Computed values

r2SCAN gives Ir2AuZn4 (Cmmm) an interband part of Im ε(ω) at a photon energy of 0.5 eV of 51, an interband part of Im ε(ω) at a photon energy of 0.75 eV of 46, an interband part of Im ε(ω) at a photon energy of 1 eV of 25, an interband part of Im ε(ω) at a photon energy of 1.25 eV of 19, an interband part of Im ε(ω) at a photon energy of 1.5 eV of 15 and an interband part of Im ε(ω) at a photon energy of 2 eV of 11.
r2SCAN+rVV10 predicts that C8H10O4 (P-1) has a CBM effective mass of 1.60 mₑ.